{"formula": "NiAs-type BaO", "case": "put: acceptor, on: cation, density: 19, kelvin: 700, level: ddrsh", "xc": "the equilibrium of acceptors and holes (r2SCAN, with DD-RSH-CAM's dopant levels and band edges)", "common logarithm of the number of mobile holes per cubic centimetre at 700 K": 11.1, "Fermi level position above the valence band edge at 700 K [eV]": 1.33}